DFT results

Calculations on intermetallic MgHfZnGa [Pmmm] (+0.75% biaxial strain in the (010) plane) with MACE-MPA-0 (machine-learned potential) yield a mean atomic volume of 17.9 Å3/atom. With HISS, we obtain for Ca3La3Rh3PdPt2 [C2] a calculated band-gap energy of 0.00 eV. With B3PW91, we obtain for SrMg2AsBi [P3m1] (on the lattice of CaMg2AsBi) a calculated minimum direct energy gap of 1.785 eV. With PBEsol, we obtain for intermetallic TiCr2 [Fd-3m] a wavenumber of the lowest-lying optical phonon at the Brillouin zone centre (negative if imaginary) of 235.3 cm⁻¹. Calculations on the beryllium manganese selenide BeMn3Se4 [R3m] with PET-OMat-S (machine-learned potential) (remark: not the ground state) yield a mean atomic volume of 23.7 Å3/atom. With HSE03, we obtain for the tin lead selenide Sn2Pb3Se6 [C2] (remark: doubtful) a hole effective mass mh* harmonically averaged over directions of 0.416 m_e. Calculations on YAsS2 [Cm] with PBEsol yield a polycrystalline transverse sound velocity of 2.067 km/s and a Debye temperature derived from elastic moduli of 232.0 K. With TASK, we obtain for the magnesium beryllium mercury telluride Mg2BeHg3Te6 [P3m1] an electron effective mass m* of 0.09 m_e.